First-principles data

Within rMS-RPBEl, Fe8Al2Si in C2/m, #12 (FM) (remark: doubtful: it includes the strain energy of another functional's geometry) is found to have a heat of formation of -0.2 eV/atom.
Within SevenNet-l3i5 (machine-learned potential), Pt4AgZn3 in I4/mmm, #139 is found to have a heat of formation of -0.4 eV/atom.